Relaxed structures from a DFT study of these cases, among others:
- the reaction 1/2 F2(g) → F(surface) on initially bare W(100), after adsorbing 1.3 F per nm²
- the reaction F(g) → F(surface) on initially bare W(100), after adsorbing 1.3 F per nm²
- the reaction HF(g) → F(surface) + 1/2 H2(g) on initially bare W(100), after adsorbing 1.3 F per nm²
- the removal of one surface atom as WF(g) on initially bare W(100), after adsorbing 1.3 F per nm²
- the removal of one surface atom as W(g) on bare W(100)
- the reaction 1/2 F2(g) → F(surface) on initially bare W(100), after adsorbing 2.5 F per nm²
- the reaction F(g) → F(surface) on initially bare W(100), after adsorbing 2.5 F per nm²
- the reaction HF(g) → F(surface) + 1/2 H2(g) on initially bare W(100), after adsorbing 2.5 F per nm²

They can include metastable forms and reference structures, such as a clean host or a free molecule. Learned potentials proposed many of the starting structures, and made any amorphous part.

The starting surface (W56, net moment 5.1 μB), relaxed in r2SCAN+rVV10 with the first 16 atoms held:
56
Lattice="8.9415 0 0 0 8.9415 0 0 0 29" pbc="T T F"
W 2.235 0 2
W 6.706 0 2
W 0 2.235 2
W 4.471 2.235 2
W 2.235 4.471 2
W 6.706 4.471 2
W 0 6.706 2
W 4.471 6.706 2
W 0 0 3.581
W 4.471 0 3.581
W 2.235 2.235 3.581
W 6.706 2.235 3.581
W 0 4.471 3.581
W 4.471 4.471 3.581
W 2.235 6.706 3.581
W 6.706 6.706 3.581
W 2.234 0 5.151
W 6.705 0 5.151
W 0.002 2.235 5.151
W 4.472 2.236 5.151
W 2.234 4.471 5.151
W 6.705 4.471 5.151
W 0.002 6.706 5.151
W 4.472 6.706 5.151
W 4.469 0 6.732
W 8.94 0 6.732
W 2.237 2.236 6.732
W 6.708 2.235 6.732
W 4.469 4.471 6.732
W 8.94 4.471 6.732
W 2.237 6.706 6.732
W 6.708 6.706 6.732
W 2.22 0 8.299
W 6.691 0 8.299
W 0.015 2.235 8.299
W 4.486 2.235 8.299
W 2.22 4.471 8.299
W 6.691 4.471 8.299
W 0.015 6.706 8.299
W 4.486 6.706 8.299
W 4.435 0 9.892
W 8.906 0 9.891
W 2.271 2.235 9.892
W 6.742 2.236 9.891
W 4.435 4.47 9.892
W 8.906 4.471 9.892
W 2.271 6.706 9.891
W 6.742 6.707 9.892
W 1.97 0 11.368
W 6.441 0.003 11.368
W 0.264 2.234 11.367
W 4.736 2.234 11.368
W 1.971 4.472 11.367
W 6.442 4.471 11.367
W 0.266 6.705 11.368
W 4.735 6.705 11.367

The surface at one coverage (FW56, net moment 5.1 μB), relaxed in r2SCAN+rVV10 with the first 16 atoms held:
57
Lattice="8.9415 0 0 0 8.9415 0 0 0 29" pbc="T T F"
W 2.235 0 2
W 6.706 0 2
W 0 2.235 2
W 4.471 2.235 2
W 2.235 4.471 2
W 6.706 4.471 2
W 0 6.706 2
W 4.471 6.706 2
W 0 0 3.581
W 4.471 0 3.581
W 2.235 2.235 3.581
W 6.706 2.235 3.581
W 0 4.471 3.581
W 4.471 4.471 3.581
W 2.235 6.706 3.581
W 6.706 6.706 3.581
W 2.234 0 5.152
W 6.706 0 5.152
W 0.002 2.236 5.151
W 4.473 2.236 5.153
W 2.234 4.471 5.151
W 6.704 4.471 5.151
W 0.002 6.705 5.151
W 4.472 6.706 5.153
W 4.469 0 6.732
W 8.94 0 6.731
W 2.237 2.235 6.734
W 6.706 2.237 6.731
W 4.467 4.471 6.739
W 8.94 4.471 6.73
W 2.237 6.707 6.734
W 6.706 6.705 6.732
W 2.22 0 8.295
W 6.691 0 8.297
W 0.016 2.239 8.294
W 4.484 2.237 8.306
W 2.218 4.471 8.302
W 6.696 4.471 8.295
W 0.016 6.702 8.294
W 4.484 6.704 8.306
W 4.438 -0.001 9.886
W 8.91 0 9.88
W 2.262 2.244 9.902
W 6.742 2.24 9.889
W 4.421 4.471 9.915
W 8.901 4.471 9.899
W 2.261 6.699 9.903
W 6.743 6.702 9.889
W 0.231 2.217 11.346
W 0.229 6.724 11.346
W 1.979 0.003 11.356
W 6.46 0.002 11.373
W 4.752 2.183 11.374
W 6.444 4.47 11.358
W 4.752 6.755 11.374
W 2 4.473 11.481
F 2.193 4.48 13.362

The surface at one coverage (F2W56, net moment 5.4 μB), relaxed in r2SCAN+rVV10 with the first 16 atoms held:
58
Lattice="8.9415 0 0 0 8.9415 0 0 0 29" pbc="T T F"
W 2.235 0 2
W 6.706 0 2
W 0 2.235 2
W 4.471 2.235 2
W 2.235 4.471 2
W 6.706 4.471 2
W 0 6.706 2
W 4.471 6.706 2
W 0 0 3.581
W 4.471 0 3.581
W 2.235 2.235 3.581
W 6.706 2.235 3.581
W 0 4.471 3.581
W 4.471 4.471 3.581
W 2.235 6.706 3.581
W 6.706 6.706 3.581
W 2.234 0 5.152
W 6.705 0 5.152
W 0.002 2.235 5.15
W 4.474 2.235 5.153
W 2.234 4.471 5.152
W 6.705 4.471 5.152
W 0.002 6.706 5.15
W 4.474 6.706 5.153
W 4.467 0 6.737
W 8.939 0 6.73
W 2.235 2.236 6.734
W 6.704 2.235 6.731
W 4.467 4.471 6.737
W 8.939 4.471 6.73
W 2.235 6.706 6.734
W 6.704 6.706 6.731
W 2.217 0 8.295
W 6.693 0 8.294
W 0.016 2.235 8.288
W 4.481 2.236 8.309
W 2.217 4.471 8.296
W 6.693 4.471 8.294
W 0.016 6.706 8.288
W 4.48 6.707 8.309
W 4.417 0 9.905
W 8.908 0 9.894
W 2.252 2.235 9.907
W 6.741 2.236 9.884
W 4.417 4.472 9.906
W 8.908 4.471 9.893
W 2.252 6.706 9.906
W 6.742 6.707 9.884
W 0.197 2.236 11.322
W 0.197 6.704 11.321
W 6.447 0.002 11.363
W 4.765 2.237 11.374
W 6.447 4.472 11.363
W 4.765 6.708 11.373
W 2.008 0.001 11.475
W 2.008 4.472 11.476
F 2.155 0.003 13.354
F 2.163 4.474 13.354

The surface at one coverage (F4W56, net moment 5.6 μB), relaxed in r2SCAN+rVV10 with the first 16 atoms held:
60
Lattice="8.9415 0 0 0 8.9415 0 0 0 29" pbc="T T F"
W 2.235 0 2
W 6.706 0 2
W 0 2.235 2
W 4.471 2.235 2
W 2.235 4.471 2
W 6.706 4.471 2
W 0 6.706 2
W 4.471 6.706 2
W 0 0 3.581
W 4.471 0 3.581
W 2.235 2.235 3.581
W 6.706 2.235 3.581
W 0 4.471 3.581
W 4.471 4.471 3.581
W 2.235 6.706 3.581
W 6.706 6.706 3.581
W 2.237 0 5.156
W 6.708 0 5.152
W 4.469 2.235 5.156
W 8.939 2.235 5.152
W 2.237 4.471 5.156
W 6.708 4.471 5.151
W 4.469 6.706 5.156
W 8.939 6.706 5.152
W 0.001 0 6.731
W 4.471 0 6.737
W 2.235 2.236 6.737
W 6.705 2.235 6.731
W 0.001 4.471 6.731
W 4.471 4.471 6.737
W 2.235 6.706 6.737
W 6.705 6.706 6.731
W 2.241 0 8.304
W 6.725 0 8.289
W 4.465 2.236 8.304
W 8.923 2.236 8.289
W 2.241 4.471 8.304
W 6.725 4.471 8.289
W 4.465 6.706 8.304
W 8.923 6.706 8.289
W 0.022 0 9.895
W 4.513 0 9.902
W 2.193 2.235 9.902
W 6.685 2.236 9.895
W 0.022 4.471 9.895
W 4.513 4.471 9.902
W 2.193 6.706 9.902
W 6.685 6.707 9.895
W 2.51 0 11.374
W 6.883 0.001 11.424
W 4.196 2.236 11.374
W 8.764 2.235 11.424
W 2.51 4.471 11.374
W 6.884 4.472 11.424
W 4.196 6.707 11.374
W 8.764 6.706 11.424
F 6.681 -0.001 13.285
F 0.024 2.235 13.285
F 6.68 4.47 13.285
F 0.024 6.707 13.285

The surface at one coverage (F4W56, net moment 5.2 μB), relaxed in r2SCAN+rVV10 with the first 16 atoms held:
60
Lattice="8.9415 0 0 0 8.9415 0 0 0 29" pbc="T T F"
W 2.235 0 2
W 6.706 0 2
W 0 2.235 2
W 4.471 2.235 2
W 2.235 4.471 2
W 6.706 4.471 2
W 0 6.706 2
W 4.471 6.706 2
W 0 0 3.581
W 4.471 0 3.581
W 2.235 2.235 3.581
W 6.706 2.235 3.581
W 0 4.471 3.581
W 4.471 4.471 3.581
W 2.235 6.706 3.581
W 6.706 6.706 3.581
W 2.234 0.002 5.149
W 6.705 0.003 5.151
W 0 2.235 5.151
W 4.47 2.233 5.152
W 2.237 4.472 5.154
W 6.707 4.473 5.157
W 0 6.705 5.155
W 4.471 6.703 5.155
W 8.939 0.001 6.73
W 2.234 2.234 6.735
W 6.704 2.24 6.732
W 0.001 4.471 6.734
W 4.474 4.466 6.74
W 2.239 6.702 6.733
W 6.707 6.707 6.739
W 4.468 8.94 6.734
W 2.234 0.016 8.281
W 6.693 0.027 8.286
W 4.464 2.212 8.292
W 8.938 2.234 8.284
W 2.242 4.458 8.304
W 6.717 4.479 8.309
W 0 6.703 8.298
W 4.482 6.694 8.296
W 8.926 0.01 9.875
W 2.22 2.219 9.928
W 6.693 2.264 9.897
W 0.014 4.445 9.91
W 4.486 4.413 9.905
W 2.253 6.726 9.867
W 6.724 6.764 9.911
W 4.453 8.911 9.912
W 6.678 0.169 11.408
W 4.417 2.055 11.425
W 8.91 2.133 11.41
W 2.264 4.733 11.36
W 6.81 4.774 11.382
W 4.483 6.429 11.36
W 0.071 6.555 11.429
W 2.145 8.914 11.36
F 1.129 7.814 12.838
F 0.087 2.192 13.28
F 4.313 2.176 13.296
F 6.729 8.895 13.271

The surface at one coverage (F6W56, net moment 5.1 μB), relaxed in r2SCAN+rVV10 with the first 16 atoms held:
62
Lattice="8.9415 0 0 0 8.9415 0 0 0 29" pbc="T T F"
W 2.235 0 2
W 6.706 0 2
W 0 2.235 2
W 4.471 2.235 2
W 2.235 4.471 2
W 6.706 4.471 2
W 0 6.706 2
W 4.471 6.706 2
W 0 0 3.581
W 4.471 0 3.581
W 2.235 2.235 3.581
W 6.706 2.235 3.581
W 0 4.471 3.581
W 4.471 4.471 3.581
W 2.235 6.706 3.581
W 6.706 6.706 3.581
W 2.232 0 5.155
W 6.702 0 5.157
W 0.004 2.235 5.155
W 4.472 2.235 5.158
W 2.232 4.471 5.155
W 6.702 4.471 5.157
W 0.004 6.706 5.155
W 4.472 6.706 5.158
W 0.003 0 6.731
W 4.473 0 6.739
W 2.238 2.235 6.734
W 6.71 2.235 6.734
W 0.003 4.471 6.731
W 4.473 4.471 6.739
W 2.238 6.706 6.734
W 6.71 6.706 6.734
W 2.221 0 8.302
W 6.699 0 8.299
W 0.012 2.235 8.289
W 4.478 2.235 8.303
W 2.221 4.471 8.302
W 6.699 4.471 8.299
W 0.012 6.706 8.289
W 4.478 6.706 8.303
W 4.447 0 9.916
W 8.915 0 9.887
W 2.285 2.235 9.896
W 6.753 2.235 9.894
W 4.447 4.471 9.916
W 8.915 4.471 9.887
W 2.286 6.706 9.896
W 6.753 6.706 9.894
W 6.473 4.472 11.344
W 6.473 8.941 11.344
W 2.01 0 11.435
W 0.206 2.235 11.449
W 2.01 4.471 11.435
W 0.207 6.706 11.449
W 4.737 2.235 11.496
W 4.736 6.706 11.497
F 2.221 0.001 13.288
F 8.844 2.235 13.287
F 2.221 4.469 13.288
F 8.841 6.705 13.286
F 4.576 2.235 13.353
F 4.574 6.706 13.354

The surface at one coverage (F8W56, net moment 5.4 μB), relaxed in r2SCAN+rVV10 with the first 16 atoms held:
64
Lattice="8.9415 0 0 0 8.9415 0 0 0 29" pbc="T T F"
W 2.235 0 2
W 6.706 0 2
W 0 2.235 2
W 4.471 2.235 2
W 2.235 4.471 2
W 6.706 4.471 2
W 0 6.706 2
W 4.471 6.706 2
W 0 0 3.581
W 4.471 0 3.581
W 2.235 2.235 3.581
W 6.706 2.235 3.581
W 0 4.471 3.581
W 4.471 4.471 3.581
W 2.235 6.706 3.581
W 6.706 6.706 3.581
W 2.239 0 5.16
W 6.709 0 5.16
W 4.468 2.235 5.16
W 8.938 2.235 5.16
W 2.239 4.471 5.16
W 6.709 4.471 5.16
W 4.468 6.706 5.16
W 8.938 6.706 5.16
W 0.001 0 6.733
W 4.471 0 6.733
W 2.235 2.235 6.733
W 6.706 2.235 6.733
W 0.001 4.471 6.733
W 4.471 4.471 6.733
W 2.235 6.706 6.733
W 6.706 6.706 6.733
W 2.242 0 8.305
W 6.713 0 8.305
W 4.464 2.235 8.305
W 8.935 2.236 8.305
W 2.242 4.471 8.305
W 6.713 4.471 8.305
W 4.464 6.706 8.305
W 8.935 6.706 8.305
W 0.042 0 9.89
W 4.512 0 9.89
W 2.194 2.235 9.89
W 6.665 2.236 9.89
W 0.042 4.471 9.89
W 4.512 4.471 9.89
W 2.194 6.706 9.89
W 6.665 6.706 9.89
W 2.469 0 11.456
W 6.941 0.001 11.457
W 4.237 2.235 11.456
W 8.707 2.235 11.457
W 2.47 4.471 11.457
W 6.94 4.471 11.456
W 4.236 6.705 11.457
W 8.707 6.706 11.456
F 2.218 -0.001 13.289
F 6.695 0.001 13.29
F 0.01 2.235 13.29
F 4.486 2.235 13.289
F 2.224 4.471 13.29
F 6.689 4.47 13.289
F 0.015 6.706 13.289
F 4.481 6.706 13.29

The surface at one coverage (F12W56, net moment 5.7 μB), relaxed in r2SCAN+rVV10 with the first 16 atoms held:
68
Lattice="8.9415 0 0 0 8.9415 0 0 0 29" pbc="T T F"
W 2.235 0 2
W 6.706 0 2
W 0 2.235 2
W 4.471 2.235 2
W 2.235 4.471 2
W 6.706 4.471 2
W 0 6.706 2
W 4.471 6.706 2
W 0 0 3.581
W 4.471 0 3.581
W 2.235 2.235 3.581
W 6.706 2.235 3.581
W 0 4.471 3.581
W 4.471 4.471 3.581
W 2.235 6.706 3.581
W 6.706 6.706 3.581
W 2.235 0 5.159
W 6.706 0 5.159
W 0 2.235 5.159
W 4.471 2.236 5.159
W 2.236 4.471 5.159
W 6.706 4.471 5.159
W 0 6.706 5.159
W 4.471 6.706 5.159
W 0 0 6.728
W 4.471 0 6.735
W 2.235 2.235 6.735
W 6.706 2.235 6.728
W 0 4.471 6.735
W 4.471 4.471 6.728
W 2.235 6.706 6.728
W 6.706 6.706 6.735
W 2.237 0.001 8.305
W 0.002 2.237 8.305
W 4.47 2.234 8.305
W 2.234 4.469 8.305
W 6.708 4.472 8.305
W 4.472 6.707 8.305
W 8.94 6.705 8.305
W 6.705 8.94 8.305
W 0 0 9.856
W 4.471 0 9.883
W 2.236 2.235 9.883
W 6.706 2.235 9.856
W 0 4.471 9.883
W 4.471 4.471 9.856
W 2.236 6.706 9.856
W 6.706 6.706 9.883
W 6.759 0.052 11.472
W 8.889 2.182 11.473
W 4.524 2.288 11.472
W 6.653 4.418 11.473
W 2.288 4.523 11.472
W 4.418 6.653 11.473
W 0.053 6.759 11.472
W 2.182 8.889 11.473
F 3.353 1.117 12.745
F 1.118 3.353 12.745
F 7.824 5.588 12.745
F 5.589 7.823 12.745
F 0.895 0.895 12.827
F 5.811 1.34 12.827
F 7.602 3.131 12.826
F 3.576 3.575 12.826
F 5.367 5.366 12.827
F 1.34 5.811 12.827
F 3.131 7.601 12.826
F 8.046 8.046 12.826

The surface at one coverage (F16W56, net moment 5.3 μB), relaxed in r2SCAN+rVV10 with the first 16 atoms held:
72
Lattice="8.9415 0 0 0 8.9415 0 0 0 29" pbc="T T F"
W 2.235 0 2
W 6.706 0 2
W 0 2.235 2
W 4.471 2.235 2
W 2.235 4.471 2
W 6.706 4.471 2
W 0 6.706 2
W 4.471 6.706 2
W 0 0 3.581
W 4.471 0 3.581
W 2.235 2.235 3.581
W 6.706 2.235 3.581
W 0 4.471 3.581
W 4.471 4.471 3.581
W 2.235 6.706 3.581
W 6.706 6.706 3.581
W 0.001 2.235 5.144
W 4.471 6.707 5.149
W 6.704 -0.001 5.164
W 4.471 2.235 5.152
W 2.237 4.471 5.152
W 6.706 4.473 5.16
W 0.001 6.706 5.156
W 2.236 8.94 5.163
W 4.473 0.002 6.742
W 2.234 2.228 6.73
W 6.703 2.235 6.732
W 4.469 4.473 6.723
W 8.934 4.471 6.729
W 2.235 6.706 6.729
W 6.705 6.713 6.737
W 0.001 8.936 6.732
W 6.733 0.017 8.304
W 0 2.217 8.271
W 4.478 2.217 8.3
W 2.225 4.463 8.272
W 6.702 4.477 8.306
W 4.482 6.725 8.287
W 8.918 6.711 8.31
W 2.238 8.94 8.322
W 4.432 4.474 9.827
W 2.214 6.689 9.843
W 4.539 0.029 9.901
W 2.228 2.215 9.873
W 6.717 2.243 9.885
W 8.928 4.447 9.85
W 6.719 6.752 9.897
W 0.02 8.923 9.909
W 0.044 2.249 11.302
W 4.33 6.594 11.336
W 4.438 2.34 11.413
W 6.65 4.506 11.422
W 0.113 6.567 11.446
W 2.256 4.498 11.492
W 2.29 8.841 11.479
F 5.828 8.117 11.602
F 3.634 1.095 12.783
F 0.934 3.235 12.803
F 5.807 3.153 12.799
F 7.886 5.243 12.816
F 5.401 5.683 12.787
F 3.326 7.572 12.827
F 3.365 3.679 12.909
F 1.402 5.754 12.901
F 8.113 1.345 13.049
F 8.287 7.722 13.08
F 1.319 0.231 13.328
W 8.615 0.096 14.541
F 6.787 8.933 14.473
F 0.463 1.643 15.097
F 0.71 7.63 15.077
F 8.186 0.036 16.331

The surface at one coverage (F24W56, net moment 5.4 μB), relaxed in r2SCAN+rVV10 with the first 16 atoms held:
80
Lattice="8.9415 0 0 0 8.9415 0 0 0 29" pbc="T T F"
W 2.235 0 2
W 6.706 0 2
W 0 2.235 2
W 4.471 2.235 2
W 2.235 4.471 2
W 6.706 4.471 2
W 0 6.706 2
W 4.471 6.706 2
W 0 0 3.581
W 4.471 0 3.581
W 2.235 2.235 3.581
W 6.706 2.235 3.581
W 0 4.471 3.581
W 4.471 4.471 3.581
W 2.235 6.706 3.581
W 6.706 6.706 3.581
W 6.702 0.003 5.149
W 0.001 2.232 5.148
W 4.473 2.232 5.149
W 6.703 4.472 5.148
W 2.241 4.468 5.157
W 4.468 6.708 5.163
W 8.939 6.712 5.157
W 2.237 8.939 5.163
W 0.006 0.002 6.729
W 2.243 2.222 6.737
W 6.708 2.238 6.712
W 0.002 4.473 6.707
W 4.472 4.476 6.729
W 2.237 6.708 6.746
W 6.693 6.714 6.737
W 4.465 8.936 6.733
W 0.021 2.238 8.284
W 4.461 2.25 8.291
W 2.233 4.47 8.274
W 6.709 4.491 8.284
W 4.448 6.69 8.345
W 8.94 6.704 8.274
W 2.219 8.919 8.345
W 6.721 8.932 8.291
W 4.484 0.013 9.847
W 6.729 2.258 9.806
W 0.002 4.473 9.78
W 8.899 0.014 9.88
W 2.254 2.278 9.936
W 4.485 4.428 9.88
W 2.154 6.625 9.914
W 6.748 6.725 9.936
F 0.996 5.467 11.255
W 8.9 2.199 11.353
W 6.669 4.429 11.353
W 2.361 0.043 11.466
W 6.631 0.255 11.457
W 4.727 2.16 11.458
F 3.327 5.2 11.511
W 4.513 6.832 11.466
F 0.73 7.798 11.51
F 1.786 3.164 11.825
F 7.634 6.257 11.825
F 0.983 1.049 12.769
F 3.535 1.02 12.776
F 7.904 3.434 12.764
F 5.519 5.456 12.77
F 3.074 7.544 12.848
F 5.491 8.005 12.775
F 6.013 1.54 13.015
F 4.063 3.353 13.183
F 7.825 8.529 13.181
F 3.205 5.365 14.587
F 0.917 7.74 14.61
F 1.921 3.115 14.689
F 7.645 6.395 14.694
W 3.644 3.639 15.052
W 8.115 8.133 15.055
F 8.549 0.965 15.274
F 5.402 4.127 15.292
F 4.114 1.894 15.383
F 6.354 8.551 15.38
F 3.245 3.943 16.809
F 8.421 7.759 16.817
